Simulation summary

Al1 Cu3 Ru1 (I4mm, tetragonal) / PBEsol (remark: without LO-TO splitting) / highest zone-center phonon frequency: 303 cm⁻¹
Ag1 Cu4 Mg3 Zn1 (Fmm2, orthorhombic) / PET-MAD-S 1.6 (machine-learned potential) (remark: without LO-TO splitting) / highest zone-center phonon frequency: 348 cm⁻¹
Ba2 O1 S3 Sn1 (Immm, orthorhombic) / PBEsol (remark: without LO-TO splitting) / highest zone-center phonon frequency: 500 cm⁻¹
N5 Sr2 Zr2 (P4/mmm, tetragonal) / PBEsol (remark: without LO-TO splitting) / highest zone-center phonon frequency: 763 cm⁻¹
V2Pd3Pt3 (Pmmm) / SevenNet-0 (machine-learned potential) (remark: without LO-TO splitting) / highest zone-center phonon frequency: 182 cm⁻¹
Ag2 Cr2 Se6 Ti1 (P-31m, trigonal) / MACE-MPA-0 (machine-learned potential) (remark: without LO-TO splitting) / highest zone-center phonon frequency: 236 cm⁻¹
Au6 Ce1 Si2 (P4/mmm, tetragonal) / SevenNet-l3i5 (machine-learned potential) (remark: without LO-TO splitting) / highest zone-center phonon frequency: 406 cm⁻¹
As2 Cl1 In1 Se4 (C2/m, monoclinic) / PBEsol (remark: without LO-TO splitting) / highest zone-center phonon frequency: 227 cm⁻¹
Fe3 Mn1 Ni12 (P4/mmm, tetragonal) / PBEsol (remark: without LO-TO splitting) / highest zone-center phonon frequency: 294 cm⁻¹
InAlS3 (P63/mmc), -1% biaxial strain in the (10-10) plane / PBEsol (remark: without LO-TO splitting) / highest zone-center phonon frequency: 448 cm⁻¹
Co2 Cu2 Mo1 Nb3 (P4mm, tetragonal) / PBEsol (remark: without LO-TO splitting) / highest zone-center phonon frequency: 244 cm⁻¹
FeTlAl (I4mm) / PET-OMat-S (machine-learned potential) (remark: without LO-TO splitting) / highest zone-center phonon frequency: 299 cm⁻¹